First-principles data

[r2SCAN] Ag₂Al₂Se₂TeS [No. 1]: static dielectric constant = 8.8